Computed values

* trigonal MgCdSSe (P3m1): r²SCAN+rVV10 formation energy -1.16 eV/atom
* trigonal V₂WTaS₈ (P3m1): HSE06+D3(BJ) calculated band gap 0.00 eV